Compound  Symmetry  System  Theory  Remark  Result  lab value
Ba4Ag4ZnCoO4Se4  Cmmm  -  GGA-PBEsol  -  calculated band gap E$_g$ 0.0 eV  -
Co$_3$Cu$_2$Al$_2$  R3m, #160  (11$\bar{2}$0) slab, 6.5 Å slab  r²SCAN  -  electronic DOS in a window of about ±0.2 eV centered on the Fermi energy 0.506 states/eV per atom; spin polarisation near the Fermi level -39.40 %; largest on-site spin moment 2.105 μ_B  -
Sr$_2$TiRuO$_6$  Fm$\bar{3}$m, #225  neutral Ru vacancy (V$_{Ru}$), relative to the pure elements, supercell of 40 atoms  r²SCAN  -  defect formation enthalpy ΔH$_f$ 5.6 eV  -
Y2HfRh2  P4/mbm  (100) surface, 10.4 Å film  vdW-DF-cx  doubtful: it includes the strain energy of another functional's geometry  surface energy per unit area 2.1 J/m²  -
TiMnTe$_4$  P$\bar{3}$m1, #164  Sb on the Te site (Sb$_{Te}$) (next to 3 Ti), 1 of 16 replaced  r²SCAN+rVV10  -  a 3.840 Å; lattice parameter c 12.57 Å; average nearest-neighbor distance at the 3-coordinate dopant site 2.789 Å; change in average atomic volume -1.336 %  -
Sc$_3$Zr  Pmmn, #59  -  r²SCAN  -  formation energy 0.0 eV/atom  -
CaCuP  P63/mmc  -  GGA-PBEsol  doubtful: the average over energy may be far from the value at the Fermi level itself, and can even change the other way  electronic DOS in a window of about ±0.4 eV centered on the Fermi energy 0.219 states/eV per atom  -
Cr$_2$Mn$_3$Al  P4/mmm, #123  Cu on the Cr site (Cu$_{Cr}$), 1 of 8 replaced  r²SCAN  doubtful: the cells may be in different spin or electronic states, so their differences needn't come from the stated change  average nearest-neighbor distance at the 8-coordinate dopant site 2.609 Å  -
H$_8$Mn$_4$P$_4$SO$_{19}$  P1, #1  -  PBEsol+DMFT  not the ground state  largest local d moment surviving at long times in the paramagnet 3.998 μ_B; largest equal-time local magnetic moment of any d shell 4.082 μ_B  -
LuBiO4  C2/c  (010) surface, 16.4 Å film  r²SCAN  -  surface energy per unit area 1.4 J/m²  -
CoSb$_2$O$_3$Br$_2$  P$\bar{1}$, #2  two-dimensional crystal, 2-layer-thick film  r²SCAN+rVV10  not the ground state; doubtful  conduction-band effective mass 2.85 mₑ  -
CuAsO$_4$  I$\bar{4}$, #82  neutral antisite Cu on the As sublattice (Cu$_{As}$), relative to the pure elements, supercell of 24 atoms  MACE-MPA-0 (machine-learned potential)  -  defect formation enthalpy ΔH$_f$ 5.1 eV  -
Sc$_3$Se$_2$  Pnma, #62  W on the Sc site (W$_{Sc}$) (site 2 of 3), 1 of 24 replaced  MS-PBEl  doubtful: it includes the strain energy of another functional's geometry  substitution energy 3.4 eV  -
Hf$_3$Te$_2$  I4/mmm, #139  Cu on the Hf site (Cu$_{Hf}$) (13-fold site), 1 of 15 replaced  HSE  doubtful: it includes the strain energy of another functional's geometry  substitution energy 1.6 eV  -
1T-VS$_2$  -  -  rVV10  -  a 3.245 Å; lattice parameter c 5.809 Å  a = 3.29, c = 5.66 Å (octahedral, metal-rich sample)
FeCoNi$_3$  Cmcm, #63  (001) slab, 6.9 Å slab  HSE  -  calculated band gap E$_g$ 0.0 eV  -
InAlPSb  R3m  (11-20) surface, 8.4 Å film  HSE  -  calculated band gap E$_g$ 1.5 eV  -
TiVWCo$_9$  R3m, #160  -  PET-OMat-S (machine-learned potential)  -  atomic volume 11 A^3/atom  -
Ba7Sb4O  C2/m  (010) surface, 8.5 Å film  HSE  -  surface energy per unit area 0.4 J/m²  -
ordered Ga$_{0.2}$Al$_{0.8}$P$_{0.8}$Sb$_{0.2}$  Cm, #8  -  GGA-PBEsol  -  electronic DOS in a window of about ±0.4 eV centered on the Fermi energy 0.066 states/eV per atom  -
ZrPtSe$_2$Te$_2$  P3m1, #156  P on the Se site (P$_{Se}$) (next to 3 Zr), 1 of 8 replaced  rVV10  -  electronic DOS in a window of about ±0.4 eV centered on the Fermi energy 0.239 states/eV per atom  -
Sc$_2$S$_3$  Fddd, #70  (001) slab, 10.9 Å slab  r²SCAN+D3(BJ)  -  E$_{vac}$ − E$_{CBM}$ 4.0 eV  -
Ba$_2$Sr$_8$Mg  P4/mmm, #123  neutral Sr vacancy (V$_{Sr}$) (site 2 of 3), periodic cell with 33 atoms  v2-sregTM  -  electronic DOS in a window of about ±0.4 eV centered on the Fermi energy 1.563 states/eV per atom  -
In$_5$N$_3$As$_2$  R$\bar{3}$m, #166  P on the N site (P$_{N}$) (site 1 of 2), 11.1% P doping  GGA-PBEsol  doubtful: the cells may differ in a second way, such as a distortion that only some of them made, so their differences needn't come from the stated change  a 3.501 Å; lattice parameter c 47.75 Å; average nearest-neighbor distance at the 6-coordinate dopant site 2.633 Å; change in average atomic volume 3.600 %  -